PBEsol run on hydroxylated (101) face of α-cristobalite SiO2 with 4.9 OH nm⁻² present as single silanols, band of the rock of CH3 bonded to Al (mixed with the motion of the slab's own bonds; 2 modes per cell) at the reacting site after the step O-SiMe3* + AlMe2(OiPr) → O-AlMe(OiPr)* + SiMe4 (earlier: SiMe3(NMe2) binds at O-H and loses NMe2 as HNMe2), supercell cross-section 1.6 nm² (remark: not checked against measurements; the product may have lower forms; less sure, as it couples to atoms that were held) finished: infrared band strength per cell for out-of-plane polarisation = 30 km/mol